Simulation summary

gaseous SiF4(py), name: tetrafluoro(pyridine)silicon | G0W0@ωB97X-D3(BJ)//ωB97X-D3(BJ) (remark: not checked against measurements) | binding energy of occupied level 24 (counted from the highest, with levels of like energy grouped): 37.6 eV